PBE+D3(BJ) gives a two-dimensional structure of ordered InSe<sub>0.5</sub>S<sub>0.5</sub> (P6<sub>3</sub>mc, No. 186) (3-layer slab) (remark: doubtful) an electron affinity (EA) of 4.56 eV.
PBEsol gives the (010) surface plane of PdNiSi<sub>2</sub> (Pmn2<sub>1</sub>, No. 31) (film 5.4 angstroms in thickness) a surface energy γ of 1.94 J m⁻².
PBE gives the (001) surface plane of HfGeO<sub>4</sub> (hafnium germanate) (I4<sub>1</sub>/a, No. 88) (film 7.9 angstroms in thickness) an ionization energy of 7.52 eV.
PBE predicts that the (0001) surface plane of CrSi2-type tantalum digermanide (film 6.7 angstroms in thickness) has an average DOS within approximately ±0.2 eV of the Fermi level of 0.946 states/eV per atom.
PBE+D3(BJ) gives a two-dimensional structure of bulk Janus 3R-MoSSe (4-layer slab) a mean nearest-neighbour (NN) spacing of 2.445 Å, a thickness t measured between outermost atomic centres of 21.87 Å and an average interlayer spacing of 6.209 Å.
LDA gives Ge replacing Si (site 1 of 8) in Ti<sub>2</sub>NbVSi<sub>8</sub> (Pmm2, No. 25) (x_Ge = 6.25%) an average DOS within approximately ±0.4 eV of the Fermi level of 0.453 states/eV per atom.
PBE predicts that tin on the aluminum site (SnAl) (site 2 of 2) in tetragonal Al₂GaInN₄ (I-4) (1 in every 8 substituted) has an a-axis length of 4.661 Å, a c-axis length of 9.219 Å, an average distance from the dopant site to its 4 nearest neighbors of 2.111 Å and a volume change per atom of 3.442 %.
PBEsol predicts that Zn2Ti3O8 (R-3m) has an a-axis length of 5.951 Å and a c-axis length of 14.11 Å.
PW91 predicts that AlInPAs (Cm) (remark: doubtful: it includes the strain energy of another functional's geometry) has a formation enthalpy of -0.42 eV atom⁻¹.
HSE06@PBE gives N replacing O in calcite-type gallium borate (x_N = 16.7%) a calculated E<sub>LUMO</sub> − E<sub>HOMO</sub> of 2.680 eV, a net μ<sub>spin</sub> per cell of 1 μ_B and a maximum spin magnetic moment on a single atom of 0.299 μ_B.
PBEsol predicts that the (010) surface plane of Li<sub>3</sub>Al<sub>2</sub>GaO<sub>6</sub> (C2/m, No. 12) (film 4.3 angstroms in thickness) has a mean nearest-neighbour (NN) spacing of 1.862 Å, a slab thickness between the outermost nuclei of 2.922 Å and a shortest interatomic distance of 1.751 Å.
PBEsol predicts that ordered Cd<sub>0.2</sub>Zn<sub>0.8</sub>Te (R3m, No. 160) (remark: without LO-TO splitting) has a maximum zone-center phonon frequency (no LO-TO splitting) of 197 cm^-1.
PBE predicts that MnNbC<sub>2</sub> (P6<sub>3</sub>/mmc, No. 194) (remark: doubtful: it includes the strain energy of another functional's geometry) has a formation enthalpy of 0.02 eV atom⁻¹.
PBEsol predicts that Pt replacing Ni in Nb<sub>4</sub>NiSi (P4/mcc, No. 124) (1 out of 4) has an a-axis length of 6.197 Å, a c-axis length of 4.955 Å, an average distance from the dopant site to its 10 nearest neighbors of 2.637 Å and a volume change per atom of 1.737 %.
PBEsol+D3(BJ) gives the (100) surface of AgCu2Sn (Ama2) (4.4 Å film) a calculated bandgap of 0.00 eV.
HSE06@PBE gives a sheet of beta-GaSe (P63/mmc) (1 layer) an electron affinity (EA) of 3.45 eV. Experimentally, GaSe (phase not stated) has an electron affinity of 3.35 eV.